DFT results

Compound, Symmetry, System, Theory, Tantalum donor binding energy below the conduction band edge with the HSE06 hybrid functional [eV], "min(ET − EV, EC − ET) for the deepest defect level in HSE06 [eV]"
CdRaSiTe4, Ama2, Ta replacing Si (TaSi), the study of a defect in HSE06 (with r2SCAN+rVV10's lattice and size correction), 0.21, 0.21